Simulation summary

| compound | symmetry | method | lowest optical phonon at the zone centre (negative if imaginary) [cm⁻¹] | mean lattice thermal conductivity at 300 K [W/(m K)] | mean lattice thermal conductivity at 300 K with a single isotope of each element [W/(m K)] |
|---|---|---|---|---|---|
| CaIn<sub>2</sub>S<sub>4</sub> | Cccm, no. 66 | DFT (r2SCAN) | 47.16 | 1.578 | 1.583 |